[HSE06] Au1 I4 K1 O12 (#5): computed direct band gap = 3.78 eV
[PBE] beta-hafnium: total magnetic moment per atom = 0.00 Bohr magnetons per atom
[r2SCAN] Si: silicon with 1 Ge and 1 Sb added, and 3 Si removed, in charge state −1, structure f18c18: energy relative to the initial configuration = -1.40 eV
[HSE06] RbYTe2 (P63/mmc): computed direct band gap = 2.91 eV
[r2SCAN] La1 Zn2 (#74): computed band gap = 0.00 eV
[r2SCAN] Bi2 Hf2 Pd1 (#139): computed band gap = 0.00 eV
[VASP (PBEsol with hybrid band edges)] BP with 40% BAs, doped with 10^16.8 cm⁻³ Ge, grown at 850 °C with anion share 0 and 10^−3 bar of hydrogen, annealed at 575 °C: log10 of the free hole concentration p in cm⁻³ = 16.73, log10 of the solubility limit in cm⁻³ = 17.41, supersaturation Δμ = -0.219 eV
[r2SCAN] Co1 La1 Ni3 Zn1 (#187): total magnetic moment per atom = 0.34 Bohr magnetons per atom